HSE06 on r2SCAN+rVV10 geometries gives tetragonal P42/nmc Hf0.5Zr0.5O2 with Ce substituting 12.5% of the cations (epitaxially strained to the (111) plane of the polar phase at 0% biaxial strain, in its own lowest-energy orientation, single Hf14Zr14Ce4O64 SQS) (remark: not checked against measurements; the tetragonal cell is distorted, and is tetragonal only on average) a highest occupied electronic level measured from that of the polar Pca2_1 film, with energies lined up at the anions of -0.13 eV and a CBO with respect to the polar Pca21 film, aligned at the anions of -0.03 eV.